Calculated properties

| Crystal | Symmetry | Case | Method | Remark | Result |
|---|---|---|---|---|---|
| amorphous form of InGaZnO4 | - | Ga atom (bonded to 4 O; 3.52 Å from the defect) at an O vacancy (charge 0; the missing O was bonded to 1 Ga and 2 Zn; nearest metals Zn at 1.8 Å, Zn at 2.4 Å, Ga at 3.5 Å, Zn at 3.6 Å and Zn at 3.6 Å) | HSE06 on r²SCAN geometries | such values missed their lab check; a learned potential made the glass; it may ionize in a larger cell; includes a lasting rearrangement of the glass | gallium-71 quadrupolar coupling C_Q 8.7 MHz |
| atomic H adsorbed on Ru(10-11) | - | - | rev-vdW-DF2 | - | net Bader charge of the adsorbate -0.26 e; ΔΦ_ads at an area of 0.93 nm² per adsorbate 0.01 eV; highest harmonic wavenumber of the adsorbate 1157 cm⁻¹ |
| isolated slab with 2 metal-atom layers built from bulk ferroelectric Pca21 HfO2 in the (001) orientation | - | polar c axis, in-plane lattice parameters relaxed, as-cut surface areas, clean surfaces, faces labeled by the as-cut polarization | r²SCAN+rVV10 | this method missed its lab check; the film left that phase as it relaxed, and what it became depends on the search | interlayer relaxation between cation layers 1 and 2 relative to the bulk (numbered from the positive polar surface) -5.2 % |
| wurtzite cadmium sulfide | P63mc, hexagonal | Cu at an interstitial site | r²SCAN+rVV10 with HSE06 band edges + a hydrogenic model with r²SCAN's band mass | a lower state may be missing; less sure for a partly filled d or f shell | ε(+/0) − Ev 2.20 eV; Ec − ε(+/0) 0.03 eV |
| 4H-silicon carbide | - | Fe dopant on a Si site, lowest-energy configuration for each charge state | DD-r²SCAN | not checked against measurements | relaxation volume (charge state -1, electron reservoir at the VBM) 4.8 Å3; relaxation volume (charge state -1, electron reservoir at the CBM) 4.3 Å3; linear strain dependence of the formation energy under in-plane biaxial tension on (001), defect charge -1, Fermi level pinned at the valence band edge -95 meV/%; ∂E_form/∂ε for [100] uniaxial loading with free lateral relaxation, tensile strain positive, charge -1, Fermi energy at the VBM -38 meV/% |
| silicon-I | - | H-Au pair (H_i–Au_Si), charge -1, spin 1/2, about C1 symmetry, nucleus: Au with 1 H at 1.62 Å and 4 Si at 2.39 to 2.45 Å, part of the defect, 2.45 Å from the atom with the most spin | DD-PBE0 on HSE06 geometries | - | Voronoi atomic spin population ρ 0.153 electrons |
| methylated a-SiO2 slab modeling SiOCH, bearing 2.8 Si-CH3 groups and 1.4 OH groups per nm² | - | reaction OH* + CF3COOH → O2CCF3* + H2O, 1.45 nm² periodic slab, gas held at 10 Pa | transition-state theory on ωB97M-V//r²SCAN+rVV10 | r2SCAN+rVV10 missed its lab check on sticking probabilities; one patch of a glass that a learned potential made; the slab may have a lower form | log10(net TOF / s⁻¹) at 150 °C, without competing reactions -4.3; log10(net TOF / s⁻¹) at 250 °C, without competing reactions -3.8; log10(net TOF / s⁻¹) at 350 °C, without competing reactions -3.3; log10(net TOF / s⁻¹) at 450 °C, without competing reactions -3.0 |
| an isolated pair of neutral O and Cu atoms | - | lowest electronic state found, relative to the separate atoms | scalar-relativistic PBE0 | not checked against measurements | interatomic potential at 0.4 Å 901.7 eV; interatomic potential at 0.45 Å 625.1 eV; interatomic potential at 0.5 Å 441.4 eV; interatomic potential at 0.6 Å 233.4 eV; interatomic potential at 0.7 Å 131.6 eV; interatomic potential at 0.8 Å 76.94 eV |